Calculated properties

[PBE] BaPb3 [R-3m], (0001) surface plane, 22.9 Å film (remark: doubtful: it includes the strain energy of another functional's geometry): surface formation energy = 0.41 J m⁻²
[PBEsol] ScY2AlO6 [P-6m2] (remark: doubtful: it includes the strain energy of another functional's geometry): formation enthalpy = -3.50 eV atom⁻¹